I⁺ + Mo + 2e⁻ channel in the electron ionization of gas-phase MoI
functional: r²SCAN-D4//ωB97X-D3(BJ)
remark: not checked against measurements; includes a large, rough spin-orbit shift
thermochemical onset at 0 K: 12.93 eV

S substituting for Ti at the coincidence interface of C54 TiSi2(001) with Ru(0001), one impurity atom per 0.79 nm², supercell of 1:3 surface unit cells, 29.9° in-plane rotation, 2% and 1.4% strain applied to ruthenium, indexed with a < b < c
functional: r²SCAN
remark: not checked against measurements; an idealized interface, with no sites tried inside the Ru; the conductor would break within itself first
E_seg^FS, substitutional solute from bulk TiSi2 to the TiSi2 fracture surface (negative = bound): -5.30 eV